Compound; Space group; Method; Calculated E_gap [eV]
Ga3ZnAu2Pd2; P1; DFT-r2SCAN; 0.00